Simulation summary

Q: What does DD-PBE0 on HSE06 geometries give for a Zn–Al defect pair (Zn_Ga–Al_Ga) in alpha-gallium nitride (charge 0, spin 1/2, about C1 symmetry, nucleus: N with 3 Ga at 1.91 to 1.95 Å and 1 Zn at 1.98 Å, 3.34 Å from the atom with the most spin)?
A: The a_iso(¹⁴N) is 1.53 MHz, the axial part b of the ¹⁴N hyperfine interaction (A∥ = a_iso + 2b) is 2.90 MHz and the integrated spin magnetization in the atom's Voronoi volume is 0.053 electrons.

Q: What does HSE06 give for a Li–B defect pair (Li_Al–B_Al) in wurtzite aluminum nitride [#186] (charge -1, spin 1/2, about C1 symmetry, nucleus: N with 1 B at 1.67 Å and 3 Al at 1.93 to 1.94 Å, 2.5 Å from the atom with the most spin)?
A: The a_iso(¹⁴N) is 15.0 MHz, the axial part b of the ¹⁴N hyperfine interaction (A∥ = a_iso + 2b) is 4.78 MHz, the e²Qq/h (¹⁴N) is 1.54 MHz, the nuclear quadrupole coupling asymmetry η is 0.23, the integrated spin magnetization in the atom's Voronoi volume is 0.087 electrons and the l = 0 projected spin population in the atom's PAW sphere is 0.006 electrons.

Q: What does PBEsol on HSE06 geometries give for a C–Be defect pair (C_N–Be_B) in hexagonal boron nitride (at the measured lattice, charge +1, spin 1/2, about Cs symmetry, nucleus: N with 3 B at 1.44 to 1.45 Å, 2.49 Å from the atom with the most spin, mean of 2 alike)?
A: The a_iso(¹⁴N) is 2.61 MHz, the axial part b of the ¹⁴N hyperfine interaction (A∥ = a_iso + 2b) is 2.14 MHz, the e²Qq/h (¹⁴N) is 0.41 MHz and the integrated spin magnetization in the atom's Voronoi volume is 0.041 electrons.

Task: estimate the PBEsol on HSE06 geometries result for Pd on Si's site in beta-Si3N4 [P63/m] (charge +1, spin 1/2, about Cs symmetry, nucleus: N with 3 Si at 1.73 to 1.74 Å, 4.51 Å from the atom with the most spin, mean of 2 alike).
Answer: a_iso(¹⁴N) 3.15 MHz, axial part b of the ¹⁴N hyperfine interaction (A∥ = a_iso + 2b) 1.70 MHz, e²Qq/h (¹⁴N) -1.85 MHz and integrated spin magnetization in the atom's Voronoi volume 0.032 electrons